Calculated properties

We ran HSE06 on Co on Al's site in alpha-Al2O3 in R-3c (charge -2, spin 1, about C3 symmetry, nucleus: Al with 6 O at 1.78 to 2.00 Å, 3.56 Å from the atom with the most spin, mean of 3 alike) and found that its ²⁷Al quadrupolar coupling constant is -5.91 MHz, its quadrupolar asymmetry parameter ηQ is 0.43 and its spin density integrated over the atom's Voronoi cell is 0.001 electrons.
When a freestanding (001) thin film (t = 0.59 nm) of TaAs in I41md, no. 109 (thickness: 4 atomic layers, termination: asymmetric (Ta on top), top-side adsorbate: ordered F at 8.4 atoms/nm², temperature: 300 K, transport axis: in-plane <100> with the lower conductance) is calculated with RPBE on rescaled r2SCAN geometries (remark: not checked against measurements), the Sharvin conductance per unit width is 3.21 G₀/nm, the G_ballistic/A is 0.420 ×10¹⁵ S/m², the bulk-normalized ballistic conductance per area is 10.4, the electrical conductivity normalized to the bulk value for the same constant relaxation time is 6.34 and the G_bal/G_bal,clean along the same crystal direction is 0.961.
When substitutional Zn adjacent to an interstitial Ni atom in diamond cubic Si (charge -1, spin 1/2, about Cs symmetry, nucleus: Si with 1 Ni at 2.30 Å and 4 Si at 2.35 to 2.45 Å, 2.3 Å from the atom with the most spin) is calculated with PBEsol on HSE06 geometries (remark: the isotropic part lacks core polarization), the isotropic part of the ²⁹Si hyperfine tensor is -5.73 MHz and the anisotropic ²⁹Si hyperfine constant b (A∥ = a + 2b) is -7.27 MHz.
When the reaction Cu(hfac)2(g) + CH3CH(CH3)OH(g) → Cu(s) + 2 Hhfac(g) + CH3C(CH3)O(g) (Hhfac: hexafluoroacetylacetone (enol), hfac: hexafluoroacetylacetonate) is calculated with ωB97M-V with measured sublimation enthalpies (remark: this method missed its lab check), the ΔH_rxn(298 K) is -0.06 eV.